DFT (r2SCAN) predicts that the Mo$_{\mathrm{Si}}$ defect in trigonal Fe$_2$Si (P$\bar{3}$m1, #164) (substituted fraction x = 1/12) (remark: doubtful: it includes the strain energy of another functional's geometry) has a substitutional energy of 1.46 eV.
DFT (r2SCAN) gives Cr substituting for Mo in CaMo2O4 (Imma) (1 in 8) a theoretical widest band gap in the vicinity of the Fermi level of 0.995 eV and a theoretical gap between the highest occupied and lowest unoccupied levels of 0.995 eV.
DFT (r2SCAN) gives the (100) face of monoclinic Fe$_3$Co$_2$Pt$_4$ (C2/m, #12) (film thickness 7.9 Å) (remark: doubtful: it includes the strain energy of another functional's geometry) a surface energy σ of 2.18 J/m².
DFT (r2SCAN) gives monoclinic KAgF$_5$ (C2/m, #12) an electronic density of states near the Fermi level (within about 0.2 eV) of 0.072 states/eV per atom.
DFT-PBEsol gives the (001) face of monoclinic AlNbO$_4$ (film thickness 12.3 Å) an ionisation energy of 6.91 eV.
hybrid DFT (HSE06) gives the (100) face of monoclinic Hf$_5$CN$_4$ (C2/m, #12) (film thickness 9.2 Å) an electronic density of states near the Fermi level (within about 0.2 eV) of 0.220 states/eV per atom.
vdW-DF-cx gives a neutral O vacancy (site 6 of 12) in PbBi3Fe3TiO12 (P1) (40-atom cell, from the pure elements) (remark: not the ground state; doubtful: it includes the strain energy of another functional's geometry) a formation energy E$_f$ of 3.38 eV.
r2SCAN+SOC predicts that rhombohedral Hg$_2$Zn$_3$Se$_2$Te$_3$ (R3m, #160) (remark: doubtful: it includes the strain energy of another functional's geometry) has a formation energy of -0.47 eV per atom.
hybrid DFT (HSE06) gives the (010) face of monoclinic Ca$_2$RuSi$_2$ (C2/m, #12) (film thickness 8.5 Å) an electronic density of states near the Fermi level (within about 0.2 eV) of 0.262 states/eV per atom.
SCAN+rVV10 gives the neutral V$_{\mathrm{Ti}}$ defect in orthorhombic CaPbTi$_2$O$_6$ (Amm2, #38) (30-atom host supercell) a theoretical gap between the highest occupied and lowest unoccupied levels of 1.029 eV.
DFT (r2SCAN) predicts that orthorhombic Y$_2$Pt (Pnma, #62) has a volume of 25.2 Å^3/atom.
hybrid DFT (HSE06) predicts that the (010) face of monoclinic Ag$_2$HgGeS$_3$Te (Cm, #8) (film thickness 8.0 Å) has a theoretical bandgap of 2.20 eV.
hybrid DFT (HSE06) predicts that Br substituting for Se (6-fold site) in Ca6ZrSe8 (I4/mmm) (1 in 16) has a theoretical widest band gap in the vicinity of the Fermi level of 2.546 eV and a theoretical gap between the highest occupied and lowest unoccupied levels of 0.000 eV.
MS1 gives the Ti$_{\mathrm{Sc}}$ defect (8-fold site) in hexagonal Sc$_5$Si$_3$ (P6$_3$/mcm, #193) (substituted fraction x = 1/30) an electronic density of states near the Fermi level (within about 0.4 eV) of 0.600 states/eV per atom.
DFT-PBEsol predicts that the neutral Al$_{\mathrm{As}}$ defect (site 5 of 7) in rhombohedral InGa$_4$Al$_2$As$_7$ (R3m, #160) (42-atom cell, chemical potentials of the pure elements) has a formation energy E$_f$ of 2.41 eV.
DFT (LDA) predicts that the Zn$_{\mathrm{Ni}}$ defect in orthorhombic Zr$_3$Ni (Cmcm, #63) (substituted fraction x = 1/6) has an electronic density of states near the Fermi level (within about 0.4 eV) of 1.139 states/eV per atom.
DFT (r2SCAN) gives the Mo$_{\mathrm{Mn}}$ defect in tetragonal MnAg$_3$Se$_4$ (I$\bar{4}$2m, #121) (substituted fraction x = 1/4) a unit-cell edge length a of 5.971 Å, a cell length c of 11.42 Å, a ⟨d$_{NN}$⟩ (dopant site, 4-fold coordination) of 2.345 Å and a lattice volume change on a per-atom basis of 1.127 %.
DFT (LDA) predicts that the (110) face of Heusler VCo$_2$Ga (film thickness 6.0 Å) has a magnetic moment of 0.00 μB per atom.
DFT (LDA) predicts that the (311) face of cubic YbAl$_3$ (Pm$\bar{3}$m, #221) (film thickness 7.6 Å) (remark: doubtful: it includes the strain energy of another functional's geometry) has a surface energy σ of 1.22 J/m².
DFT-PBEsol predicts that the neutral V$_{\mathrm{Pt}}$ defect in orthorhombic Ca$_2$Pt$_2$Ge (Fdd2, #43) (30-atom cell, chemical potentials of the pure elements) has a formation energy E$_f$ of 2.05 eV.
hybrid DFT (HSE06) gives the Ba$_{\mathrm{Ti}}$ defect in cubic Ti$_3$Sn (Pm$\bar{3}$m, #221) (substituted fraction x = 1/24) a substitutional energy of 3.37 eV.
DFT-PBEsol predicts that the Ge$_{\mathrm{Ga}}$ defect in cubic Zr$_6$GaBi (Pm$\bar{3}$, #200) (substituted fraction x = 1/4) has a substitutional energy of -0.31 eV.
DFT (r2SCAN) predicts that the (110) face of monoclinic Ge$_2$SbTe$_4$ (C2/m, #12) (film thickness 7.8 Å) has an electronic density of states near the Fermi level (within about 0.2 eV) of 0.463 states/eV per atom.
DFT (LDA) predicts that the (100) face of orthorhombic TiV$_2$Mn (Immm, #71) (film thickness 7.3 Å) has a theoretical bandgap of 0.00 eV.